First-principles data

We ran r²SCAN+rVV10 on ordered MoSe0.75Te1.25 (space group Cm, no. 8) (remark: doubtful) and found that its average electron effective mass is 0.58 m₀. We ran GGA-PBEsol on Rb2SiH5F (space group I4mm, no. 107) and found that its average electron effective mass is 0.57 m₀. When Sc2TaNbO8 (space group I-4) is calculated with GGA-PBEsol, the average electron effective mass is 2.56 m₀. We ran r²SCAN on BaPbHfZrO6 (space group F-43m, no. 216) and found that its average electron effective mass is 0.39 m₀. When Ca2SCl2 (space group P-3m1, no. 164) is calculated with PBEsol+D3, the average electron effective mass is 0.57 m₀. When BaTiNiAs2 (space group I-4m2, no. 119) is calculated with HSE, the average electron effective mass is 0.29 m₀. We ran r²SCAN on Mg6SiCTe2 (space group Fm-3m, no. 225) and found that its average electron effective mass is 0.32 m₀. When ScGa3Al2P6 (space group C222, no. 21) is calculated with GGA-PBEsol, the average electron effective mass is 0.44 m₀. When ordered WS1.4Se0.6 (space group Cm, no. 8) is calculated with rVV10 (remark: doubtful), the average electron effective mass is 0.59 m₀. We ran GGA-PBEsol on ZnCd3SSeTe2 (space group Pm) and found that its average electron effective mass is 0.06 m₀. When strontium orthovanadate (space group C2, no. 5) is calculated with rMS-RPBEl (remark: doubtful), the average electron effective mass is 2.23 m₀. When MgTeMoO6 (space group P21212, no. 18) is calculated with HSE, the average electron effective mass is 1.50 m₀.